Crystal  Symmetry  Case  Theory  Remark  Result
C4H6AgN3  I-42d  (100) slab, terminated by 2 H, with NH2 (out of C2NH2), 2 C, 2 C (out of C2NH2) and 2 H beneath, from the bulk band edges  r²SCAN+rVV10  -  electron affinity 2.49 eV
h-BN  P63/mmc  C on B's site next to Mg on B's site  r²SCAN  C_B–Mg_B(-2) has rearranged away from the named sites  transition level above valence band (0/-2) 4.33 eV
Cs2TeI6  Fm-3m  H interstitial defect  DD-RSH-CAM  further charges may be stable  transition level above valence band (+1/0) 1.46 eV; transition level below conduction band (+1/0) 0.80 eV; transition level above valence band (0/-1) 2.00 eV; transition level below conduction band (0/-1) 0.26 eV
CuHg2AlTe4 (copper mercury aluminum telluride)  Pmn21  La replacing Hg, in the growth that favours it most  r²SCAN+rVV10 with HSE06 band edges  -  formation energy with Fermi level at valence band top (charge +1) 1.05 eV; formation energy with Fermi level at valence band top (charge -1) 2.62 eV